At the HSE06 level, AuCrSe4 (P2/m) shows a high-frequency dielectric constant of 12.2, a refractive index of 3.50, a refractive index anisotropy (Δn) of 0.749, a reflectance in the transparent region below the gap of 0.309 and an optical polarizability of 25.7 Å³ per formula unit.
According to r²SCAN+U and HSE06, Ce₂NCl₃ (Ibam) has a high-frequency dielectric constant of 3.99, a refractive index of 2.00, a refractive index anisotropy (Δn) of 0.101, a reflectance in the transparent region below the gap of 0.111, an optical polarizability of 17.2 Å³ per formula unit and a largest ω_LO among the polar modes of 555 cm-1.
According to r²SCAN, Zn2GeSiP4 (I-4) has a high-frequency dielectric constant of 10.0, an ionic dielectric constant of 1.71, a refractive index of 3.17, a refractive index anisotropy (Δn) of 0.032, a reflectance in the transparent region below the gap of 0.270 and an optical polarizability of 27.8 Å³ per formula unit.
According to HSE06, Ba4RhSbO8 (Cmmm) has a high-frequency dielectric constant of 4.29, a refractive index of 2.07, a refractive index anisotropy (Δn) of 0.034, a reflectance in the transparent region below the gap of 0.122 and an optical polarizability of 27.6 Å³ per formula unit.
At the HSE06 level, Zn(AsF₆)F (Imma) shows a high-frequency dielectric constant of 1.93, a refractive index of 1.39, a refractive index anisotropy (Δn) of 0.030, a reflectance in the transparent region below the gap of 0.027 and an optical polarizability of 7.18 Å³ per formula unit.
According to HSE06, SrPo (Fm-3m) has a high-frequency dielectric constant of 6.14, a refractive index of 2.48, a refractive index anisotropy (Δn) of 0.000, a reflectance in the transparent region below the gap of 0.180 and an optical polarizability of 11.9 Å³ per formula unit.
At the HSE06 level, the barium calcium telluride BaCaTe₂ (R3̄m) shows a high-frequency dielectric constant of 5.62, a refractive index of 2.37, a refractive index anisotropy (Δn) of 0.021, a reflectance in the transparent region below the gap of 0.165 and an optical polarizability of 21.6 Å³ per formula unit.
According to r²SCAN and r²SCAN+rVV10, WMo2Te2Se4 (P3m1) has a high-frequency dielectric constant of 13.1, an ionic dielectric constant of 0.54, a refractive index of 3.62, a refractive index anisotropy (Δn) of 1.587, a reflectance in the transparent region below the gap of 0.322 and an optical polarizability of 39.4 Å³ per formula unit.
At the r²SCAN level, ScSe2 (C2/m) shows a high-frequency dielectric constant of 8.92, an ionic dielectric constant of 9.02, a refractive index of 2.99, a refractive index anisotropy (Δn) of 0.481, a reflectance in the transparent region below the gap of 0.248 and an optical polarizability of 12.7 Å³ per formula unit.
As measured, Mn2SiO3(OH)2·H2O (Pca21) has a refractive index of 1.681 (nchwaningite, at 589 nm, least principal value). At the r²SCAN+U+rVV10 and HSE06 level, nchwaningite (Mn₂SiO₃(OH)₂·H₂O) shows a high-frequency dielectric constant of 2.84, an ionic dielectric constant of 4.61, a refractive index of 1.69, a refractive index anisotropy (Δn) of 0.023, a reflectance in the transparent region below the gap of 0.065 and an optical polarizability of 11.0 Å³ per formula unit.
According to r²SCAN and r²SCAN+rVV10, La3Au3Bi4 (I-43d) has a high-frequency dielectric constant of 28.4, an ionic dielectric constant of 5.37, a refractive index of 5.33, a refractive index anisotropy (Δn) of 0.000, a reflectance in the transparent region below the gap of 0.468 and an optical polarizability of 59.4 Å³ per formula unit.
According to HSE06, SrAs₂O₄ (C2) has a high-frequency dielectric constant of 3.07, a refractive index of 1.75, a refractive index anisotropy (Δn) of 0.132, a reflectance in the transparent region below the gap of 0.075 and an optical polarizability of 12.0 Å³ per formula unit.
At the HSE06 level, the samarium copper oxide SmCuO₂ (R3̄m) shows a high-frequency dielectric constant of 4.10, a refractive index of 2.02, a refractive index anisotropy (Δn) of 0.136, a reflectance in the transparent region below the gap of 0.115 and an optical polarizability of 7.99 Å³ per formula unit.
At the r²SCAN and r²SCAN+rVV10 level, WO(P2O7) (C2/m) shows a high-frequency dielectric constant of 3.39, an ionic dielectric constant of 6.17, a refractive index of 1.84, a refractive index anisotropy (Δn) of 0.202, a reflectance in the transparent region below the gap of 0.088 and an optical polarizability of 14.1 Å³ per formula unit.
According to r²SCAN and r²SCAN+rVV10, SrCaAuBi (F-43m) has a high-frequency dielectric constant of 27.6, an ionic dielectric constant of 12.5, a refractive index of 5.26, a refractive index anisotropy (Δn) of 0.000, a reflectance in the transparent region below the gap of 0.463 and an optical polarizability of 24.7 Å³ per formula unit.
According to r²SCAN+U and HSE06, SmCu3Fe4O12 (Im-3) has a high-frequency dielectric constant of 7.69, an ionic dielectric constant of 14.9, a refractive index of 2.77, a refractive index anisotropy (Δn) of 0.000, a reflectance in the transparent region below the gap of 0.221 and an optical polarizability of 33.2 Å³ per formula unit.
According to HSE06, AlVAsO6 (P42nm) has a high-frequency dielectric constant of 4.82, a refractive index of 2.20, a refractive index anisotropy (Δn) of 0.146, a reflectance in the transparent region below the gap of 0.140 and an optical polarizability of 11.1 Å³ per formula unit.
At the HSE06 level, Ba2ZrO4 (Pbam) shows a high-frequency dielectric constant of 3.89, a refractive index of 1.97, a refractive index anisotropy (Δn) of 0.055, a reflectance in the transparent region below the gap of 0.107 and an optical polarizability of 13.9 Å³ per formula unit.
According to r²SCAN and r²SCAN+rVV10, the strontium calcium selenide SrCa₂Se₃ (Immm) has a high-frequency dielectric constant of 4.98, an ionic dielectric constant of 5.96, a refractive index of 2.23, a refractive index anisotropy (Δn) of 0.001, a reflectance in the transparent region below the gap of 0.145 and an optical polarizability of 22.3 Å³ per formula unit.
At the r²SCAN level, La₃Ge₆N₁₁ (P4bm) shows a high-frequency dielectric constant of 5.58, an ionic dielectric constant of 12.3, a refractive index of 2.36, a refractive index anisotropy (Δn) of 0.051, a reflectance in the transparent region below the gap of 0.164 and an optical polarizability of 40.9 Å³ per formula unit.
According to r²SCAN, ZnSiAsP (Cc) has a high-frequency dielectric constant of 10.2, an ionic dielectric constant of 1.70, a refractive index of 3.20, a refractive index anisotropy (Δn) of 0.026, a reflectance in the transparent region below the gap of 0.274 and an optical polarizability of 14.5 Å³ per formula unit.
According to HSE06, CrSO₄·3H₂O (Cc) has a high-frequency dielectric constant of 2.43, a refractive index of 1.56, a refractive index anisotropy (Δn) of 0.037, a reflectance in the transparent region below the gap of 0.047 and an optical polarizability of 10.7 Å³ per formula unit.
According to r²SCAN and HSE06, the cobalt chromium sulfide Co₂CrS₄ (Imma) has a high-frequency dielectric constant of 9.65, an ionic dielectric constant of 2.17, a refractive index of 3.11, a refractive index anisotropy (Δn) of 0.145, a reflectance in the transparent region below the gap of 0.263 and an optical polarizability of 20.2 Å³ per formula unit.
At the HSE06 level, the thallium gold chloride TlAuCl₄ (C2/c) shows a high-frequency dielectric constant of 3.91, a refractive index of 1.98, a refractive index anisotropy (Δn) of 0.147, a reflectance in the transparent region below the gap of 0.108 and an optical polarizability of 19.1 Å³ per formula unit.